We ran r2SCAN on trigonal SrAlOsO$_6$ in No. 149 and found that its magnitude of the spin contribution to the osmium magnetic moment in the presence of SOC is 0.36 μB.

When Cs4NpBr7 in C2/m is calculated with r²SCAN+rVV10, the magnitude of the spin contribution to the neptunium magnetic moment in the presence of SOC is 3.61 μB and the net μ$_{spin}$ (SOC) is 3.88 μB per formula unit.

When orthorhombic LaCr$_2$CmO$_6$ in No. 26 is calculated with r²SCAN+U, the magnitude of the spin contribution to the chromium magnetic moment in the presence of SOC is 2.37 μB and the magnitude of the Cm spin magnetic moment with spin-orbit coupling is 6.23 μB.

When orthorhombic NiPd$_5$Au$_2$ in No. 55 is calculated with r2SCAN, the magnitude of the spin contribution to the nickel magnetic moment in the presence of SOC is 1.23 μB, the magnitude of the spin contribution to the palladium magnetic moment in the presence of SOC is 0.13 μB and the net μ$_{spin}$ (SOC) is 1.82 μB per formula unit.

When rhombohedral Rb$_2$Mo(IO$_3$)$_6$ in No. 148 is calculated with r2SCAN, the magnitude of the spin contribution to the molybdenum magnetic moment in the presence of SOC is 1.01 μB.

When cubic Ra$_2$FePuO$_6$ in No. 225 is calculated with r²SCAN+U, the magnitude of the spin contribution to the iron magnetic moment in the presence of SOC is 3.99 μB, the magnitude of the spin contribution to the plutonium magnetic moment in the presence of SOC is 2.82 μB and the net μ$_{spin}$ (SOC) is 7.84 μB per formula unit.

When MoCo2Ir in Cmcm is calculated with r2SCAN, the magnitude of the spin contribution to the cobalt magnetic moment in the presence of SOC is 1.35 μB.

We ran r2SCAN on RbHgZnF6 in C2/m and found that its magnitude of the spin contribution to the mercury magnetic moment in the presence of SOC is 0.20 μB.

We ran r2SCAN on orthorhombic CsPu$_3$F$_9$ in No. 38 and found that its magnitude of the spin contribution to the plutonium magnetic moment in the presence of SOC is 4.33 μB and its net μ$_{spin}$ (SOC) is 15.59 μB per formula unit.

When Rb5US6 in C2/m is calculated with r²SCAN+rVV10, the magnitude of the spin contribution to the uranium magnetic moment in the presence of SOC is 0.17 μB, the magnitude of the spin contribution to the sulfur magnetic moment in the presence of SOC is 0.14 μB and the net μ$_{spin}$ (SOC) is 1.00 μB per formula unit.

We ran r2SCAN on cubic barium gadolinium tantalate (Ba$_2$GdTaO$_6$) in No. 225 and found that its magnitude of the spin contribution to the gadolinium magnetic moment in the presence of SOC is 6.81 μB and its net μ$_{spin}$ (SOC) is 6.97 μB per formula unit.

We ran r2SCAN on L21 Rh$_2$MnSb and found that its magnitude of the spin contribution to the rhodium magnetic moment in the presence of SOC is 0.65 μB, its magnitude of the spin contribution to the manganese magnetic moment in the presence of SOC is 4.08 μB and its net μ$_{spin}$ (SOC) is 5.53 μB per formula unit.

We ran r2SCAN on Ba3YIr2O9 in P-3m1 and found that its magnitude of the spin contribution to the iridium magnetic moment in the presence of SOC is 0.56 μB and its net μ$_{spin}$ (SOC) is 2.58 μB per formula unit.

We ran r²SCAN+rVV10 on Y6CrTe2 in P-62m and found that its magnitude of the spin contribution to the chromium magnetic moment in the presence of SOC is 3.49 μB.

We ran r²SCAN+U on orthorhombic CaCuPu$_2$O$_8$ in No. 65 and found that its magnitude of the spin contribution to the copper magnetic moment in the presence of SOC is 0.63 μB and its magnitude of the spin contribution to the plutonium magnetic moment in the presence of SOC is 1.76 μB.

We ran r2SCAN on tetragonal Ti$_4$FeIr in No. 123 and found that its magnitude of the spin contribution to the iron magnetic moment in the presence of SOC is 0.87 μB and its net μ$_{spin}$ (SOC) is 0.27 μB per formula unit.

When monoclinic AgPu(SO$_4$)$_2$ in No. 12 is calculated with r2SCAN, the magnitude of the spin contribution to the plutonium magnetic moment in the presence of SOC is 4.36 μB and the net μ$_{spin}$ (SOC) is 4.87 μB per formula unit.

We ran r²SCAN+rVV10 on monoclinic KCuIrBr$_6$ in No. 5 and found that its magnitude of the spin contribution to the copper magnetic moment in the presence of SOC is 0.47 μB and its net μ$_{spin}$ (SOC) is 0.97 μB per formula unit.

We ran r2SCAN on monoclinic Na$_3$Cd$_2$HfO$_6$ in No. 12 and found that its magnitude of the spin contribution to the oxygen magnetic moment in the presence of SOC is 0.15 μB and its net μ$_{spin}$ (SOC) is 1.00 μB per formula unit.

When rhombohedral Pu(NO$_2$)$_3$ in No. 160 is calculated with r²SCAN+U, the magnitude of the spin contribution to the plutonium magnetic moment in the presence of SOC is 4.35 μB.

When orthorhombic Lu$_2$PuO$_6$ in No. 71 is calculated with r²SCAN+U, the magnitude of the spin contribution to the plutonium magnetic moment in the presence of SOC is 2.14 μB.

We ran r2SCAN on monoclinic KTl$_2$PuF$_6$ in No. 12 and found that its magnitude of the spin contribution to the plutonium magnetic moment in the presence of SOC is 4.16 μB and its net μ$_{spin}$ (SOC) is 4.83 μB per formula unit.

When monoclinic CuMnTe$_4$ in No. 10 is calculated with r²SCAN+rVV10, the magnitude of the spin contribution to the manganese magnetic moment in the presence of SOC is 3.91 μB and the net μ$_{spin}$ (SOC) is 3.78 μB per formula unit.

When tetragonal Mn$_2$Pt$_5$Cu in No. 139 is calculated with r2SCAN, the magnitude of the spin contribution to the manganese magnetic moment in the presence of SOC is 4.01 μB and the net μ$_{spin}$ (SOC) is 8.46 μB per formula unit.